Simulation summary

one added water molecule (whole or as two hydroxyls) in amorphous In-Ga-Zn oxide (In:Ga:Zn = 1:4:1) (at a site beside a void where it rests at charge 0 as a whole molecule, with O bonded to In at 2.24 Å) was studied in r2SCAN (remark: a learned potential made the glass; not checked against measurements, and a related check on crystals missed; one site in one model), where its energy of the dissociated state (two OH groups) relative to the molecular state equals 0.04 eV.

Within HSE06 + Boltzmann transport with a constant mean free path, Li2CuP (P63/mmc) (r2SCAN structure) (remark: not checked against measurements) is found to have a transverse orbital magnetoresistance Δρ/ρ at Bλ = 100 T nm (averaged over three axes) of 3.5 %, a transverse orbital magnetoresistance Δρ/ρ at Bλ = 1000 T nm (averaged over three axes) of 84 %, an orbital contribution to the longitudinal magnetoresistance at Bλ = 100 T nm, averaged over x, y and z of 0.18 % and an orbital contribution to the longitudinal magnetoresistance at Bλ = 1000 T nm, averaged over x, y and z of 3.1 %.

the gas-phase reaction RhCp(CO)(SMe2) → RhCp(CO) + Me2S was studied in PBE0-D3(BJ), where its length of the Rh-S bond to the dissociating ligand before dissociation equals 2.266 Å, its total Wiberg-Mayer bond order to the dissociating ligand equals 0.54, its relaxed bond stiffness (inverse compliance) of the bond being cleaved equals 161 N/m, its QTAIM charge of the leaving ligand in the reactant equals 0.17 e and its electronic bond dissociation energy without fragment relaxation equals 189 kJ/mol.

A freestanding 1.28-nm-thick (100)-oriented thin film of NiSi (No. 62) (20 atomic layers thick, Si surface and Ni subsurface layers on each side, 0.87 Å apart before relaxation) was studied in PBEsol on rescaled r²SCAN geometries, where its density of states at the Fermi level equals 0.440 states/(eV atom).